ωB97X-D3(BJ) gives gaseous RuH(PF3)⁻ (triplet, anion of: hydrido(trifluorophosphine)ruthenium) a ZPE of 0.410 eV, a minimum harmonic frequency ω_min of 138 1/cm and a maximum harmonic vibrational wavenumber of 1536 1/cm.
B2GP-PLYP-D3(BJ)//ωB97X-D3(BJ) gives gaseous BOF2 (name: difluorooxoboron) (remark: not checked against measurements) an IE_v of 14.02 eV, an adiabatic IP of 13.13 eV, a vertical electron affinity of 3.14 eV, an EA (adiabatic) of 3.70 eV and a vertical detachment energy (VDE) of the anion of 4.34 eV.
r2SCAN-D4//ωB97X-D3(BJ) gives the gas-phase dissociative ionization e⁻ + SnMe2F → SnMe2 + F⁺ + 2 e⁻ (remark: not checked against measurements) a thermochemical onset at 0 K of 21.74 eV.
optB88-vdW//rev-vdW-DF2 predicts that the reaction BHOC(CH3)(CHC(CH3)(O))* → BOC(CH3)(CHC(CH3)(O))* + H* on Mo(321) (remark: not checked against measurements) has a ΔrE for separately adsorbed species of -0.24 eV.
r2SCAN+rVV10 gives the reaction B-N + NH3 → B-NH2 + H-N of one molecule with one B-N bond in sp²-bonded amorphous phase of BN (for one representative 1.46 Å B–N bond, attacked B coordinated by 3 N, leaving N by 3 B, at 106° and 128° to the breaking bond) (remark: barely checked against measurements; the glass is a bond-switching model; other bonds change too; probably about 0.2 eV too low, to judge by coupled cluster on molecules; the highest of 2 saddles; the molecule is no longer intact at the start) an activation barrier ΔE‡ referenced to the molecule's most stable precursor state at the bond of 1.79 eV.
ωB97M-V//ωB97X-D3(BJ) predicts that the gas-phase ligand exchange Rh(Me-amd)(CO)2 + BH3 → RhH(CO)2 + BH2N(C(CH3)(NCH3))(CH3) (Me-amd: N,N'-dimethylacetamidinate) (remark: not checked against measurements) has a singlet TS enthalpy at 298 K with respect to the isolated reactants (step 2 of 2) of -122.2 kJ/mol.
rev-vdW-DF2 with HSE06 band edges gives silicon at the oxygen position (Si_O) in bixbyite Dy2O3 (each chemical potential set to the energy per atom of the pure element) (remark: an unsure finite-size correction; the guest's 4f shell is frozen; not checked against measurements) an E_form (EF at midgap) of 6.46 eV and a thermodynamically stable charge state at EF = E_VBM + Eg/2 of 4 e.
HSE06-D3(BJ)//r2SCAN+rVV10 gives the reaction CoCp2 → Co(C5H5)* + C5H5* (CoCp2 = bis(cyclopentadienyl)cobalt) on Cu2O(100) model of the Cu native oxide, with 5.6 bridging OH sites per nm² (1.43 nm² periodic slab model) (remark: not checked against measurements) a final-state energy with products adsorbed, relative to reactants at infinite separation of 0.23 eV.
r2SCAN-D4//ωB97X-D3(BJ) gives ion-pair production in the gas phase (e + HfCl2(OH)2 → HfCl(OH)2⁺ + Cl⁻ + e) (remark: not checked against measurements) a thermochemical onset at 0 K of 8.66 eV.
harmonic transition-state theory on r2SCAN+rVV10//rev-vdW-DF2 predicts that the reaction Ni(tmeda)* → Ni(CH3N(CH3)CH2CHN(CH3)CH3)* + H* on Al/Ni-terminated NiAl(110) (tmeda: tetramethylethylenediamine) (remark: the same calculation in rev-vdW-DF2 missed its lab check on barriers; the barrier may be too low, as DFT didn't follow the whole path) has a log₁₀ of the forward rate constant kf (s⁻¹) at 200 °C of 2.6, a log₁₀ of the forward rate constant kf (s⁻¹) at 300 °C of 4.5, a log₁₀ of the forward rate constant kf (s⁻¹) at 400 °C of 5.9 and a log10 of the backward rate constant in site⁻¹ s⁻¹ at 300 °C and unit coverages of 5.8.
GGA-PBEsol predicts that chromium at the aluminum position (Cr_Al) in L12 Al3Sc (remark: it may have changed its form; not checked against measurements) has a change in defect formation energy at -2% biaxial strain in the (001) plane, most favorable orientation of -33 meV.
PBEsol + non-self-consistent spin-orbit coupling on rescaled r2SCAN geometries gives an isolated 2.99 nm thick (100) slab of Nb (Im-3m) (thickness of 18 atomic planes) a DOS at EF of 1.30 states/(eV atom).
LAK on r2SCAN geometries predicts that a Zn atom (neighbours O at 1.94, 1.94 and 2.02 Å; nearest metal Zn at 2.72 Å; 1.81 Å from the defect) with the most spin in its sphere at an O vacancy (charge +1; the missing O was bonded to 4 Zn; nearest metals Zn at 1.8 Å, Zn at 2.0 Å, Zn at 2.2 Å, Zn at 2.7 Å and Zn at 3.6 Å) in amorphous Ga-Zn-O with Ga:Zn = 1:5 (remark: a learned potential made the glass; this form is never the stable one in HSE06) has an integrated s spin density within the atom's PAW sphere of 0.050 electrons, a p spin population ρp inside the atom's PAW sphere of 0.057 electrons and a nd↑ − nd↓ in the atom's PAW sphere of 0.002 electrons.
PBE0-D3(BJ)//ωB97X-D3(BJ) gives the gas-phase dissociation SiH2(NMe2) → SiH(NMe2) + H (remark: not checked against measurements) a D_0 of 2.22 eV.
DD-PBE0 on HSE06 geometries gives copper at the silicon position (Cu_Si) in zincblende Si0.5Ge0.5 (F-43m) (an ordered alloy, charge 0, spin 1/2, about Cs symmetry, nucleus: Si with 4 Ge at 2.39 to 2.41 Å, 6.04 Å from the atom with the most spin, mean of 2 alike) (remark: not the lowest state that a search found; not HSE06's ground state; probably depends on the cell's size; a mean over unlike nuclei or directions; sensitive to the k-mesh; rough, as it's sensitive to the k-mesh; the isotropic part lacks core polarization) an A_iso(²⁹Si) of -8.78 MHz and an anisotropic HF interaction constant b for ²⁹Si (defined by A∥ = a + 2b) of -3.12 MHz.
DD-PBE0 on HSE06 geometries gives tantalum at the silicon position (Ta_Si) in beta-Si3N4 (P6_3/m) (charge 0, spin 1/2, about Cs symmetry, nucleus: Ta with 5 N at 1.94 to 2.73 Å, part of the defect and with the most spin) (remark: transition-metal guests' couplings missed their lab check; much of the isotropic part may be the PAW potential's error; the PAW potential made test molecules' isotropic parts too large; the orbital term is left out, and may be large; the isotropic part lacks core polarization) an A_iso(¹⁸¹Ta) of -322 MHz.